DFT results

When tetragonal BaAgO2 [P4/mmm, No. 123] (wavelength: 633, thickness: 10) is calculated with PBEsol, from the optical spectrum, the intraband plasma energy ħω_p is 4.27 eV.
When orthorhombic SrCu4Si [Cmmm, No. 65] is calculated with r²SCAN, from the optical spectrum, the intraband plasma energy ħω_p is 5.86 eV.
We ran r²SCAN, from the optical spectrum on Hf2Te [C2/m] and found that its intraband plasma energy ħω_p is 2.31 eV.
When monoclinic InZr2Te4 [P2/m, No. 10] is calculated with r²SCAN, from the optical spectrum, the intraband plasma energy ħω_p is 2.61 eV.
We ran r²SCAN+rVV10, from the optical spectrum on tetragonal ordered Zr0.5Ti1.5As [I4mm, No. 107] and found that its intraband plasma energy ħω_p is 3.54 eV.
When hexagonal ScPtIn [P-62m, No. 189] is calculated with r²SCAN, from the optical spectrum, the intraband plasma energy ħω_p is 3.79 eV.
When hexagonal Nb4AlC3 [P63/mmc, No. 194] is calculated with r²SCAN, from the optical spectrum, the intraband plasma energy ħω_p is 3.06 eV.
We ran r²SCAN, from the optical spectrum on VGe2 [P6222] and found that its intraband plasma energy ħω_p is 2.78 eV.
When orthorhombic Ti3SnN [Cmcm, No. 63] is calculated with r²SCAN, from the optical spectrum, the intraband plasma energy ħω_p is 2.91 eV.
When Li2AgIn [F-43m] is calculated with r²SCAN, from the optical spectrum, the intraband plasma energy ħω_p is 7.53 eV.
When trigonal Y3Bi2Te [P-3m1, No. 164] (wavelength: 1340, thickness: 10) is calculated with r²SCAN+rVV10, from the optical spectrum, the intraband plasma energy ħω_p is 3.66 eV.
We ran PBEsol, from the optical spectrum on orthorhombic Hg5Pb [Pmmn, No. 59] (wavelength: 532, thickness: 10) and found that its intraband plasma energy ħω_p is 6.69 eV.
We ran r²SCAN+rVV10, from the optical spectrum on tetragonal TiTa6Mo5 [P4/mmm, No. 123] and found that its intraband plasma energy ħω_p is 6.55 eV.
When orthorhombic perovskite SrNbO3 is calculated with r²SCAN+rVV10, from the optical spectrum, the intraband plasma energy ħω_p is 4.68 eV.
We ran r²SCAN, from the optical spectrum on V7W [R-3m] and found that its intraband plasma energy ħω_p is 4.09 eV.
We ran r²SCAN, from the optical spectrum on Ti4Cd2O [C2/m] and found that its intraband plasma energy ħω_p is 2.04 eV.
We ran PBEsol, from the optical spectrum on orthorhombic YGe2 [Cmmm, No. 65] (wavelength: 633, thickness: 10) and found that its intraband plasma energy ħω_p is 3.60 eV.
When cubic PtInGe [F-43m, No. 216] is calculated with r²SCAN, from the optical spectrum, the intraband plasma energy ħω_p is 6.53 eV.
When C16 Zr2Ni [I4/mcm] is calculated with r²SCAN, from the optical spectrum, the intraband plasma energy ħω_p is 3.07 eV.
We ran r²SCAN, from the optical spectrum on ZrNbC2 [I41/amd] and found that its intraband plasma energy ħω_p is 5.39 eV.
We ran r²SCAN, from the optical spectrum on cubic Zr3Zn3N [Fd-3m, No. 227] and found that its intraband plasma energy ħω_p is 1.92 eV.
We ran r²SCAN, from the optical spectrum on Hf3GaN [Cmcm] and found that its intraband plasma energy ħω_p is 4.10 eV.
We ran r²SCAN, from the optical spectrum on ThCr2Si2-type LaCo2Si2 and found that its intraband plasma energy ħω_p is 3.67 eV.
We ran r²SCAN, from the optical spectrum on orthorhombic Sc4Bi3Se [Cmmm, No. 65] and found that its intraband plasma energy ħω_p is 3.21 eV.